First-principles data

(-111)-oriented monoclinic HfO2 after surface hydroxylation (2.3 × 10¹⁴ terminal and 2.3 × 10¹⁴ bridging OH groups/cm²), N atom (in C2H7HfNO; bonded to 2 C and Hf, and to Hf of the surface) of the adsorbed product of the step (O)2Hf(NMe2)2* + H2O → (O)2Hf(NMe2)(OH)* + HNMe2 (earlier: Hf(NMe2)4 binds at O-H and loses NMe2 as HNMe2, then the grafted group loses NMe2 as HNMe2 to another O-H), coverage = 0.76/nm2 / r2SCAN+rVV10 (remark: the product may have lower forms) / shortest bond length N-C 1.46 Å / longest bond length N-C 1.47 Å / bond length N-Hf 2.17 Å / bond length N-Hf (to the surface) 2.37 Å / height above the adsorbate-free surface's top heavy atom 0.7 Å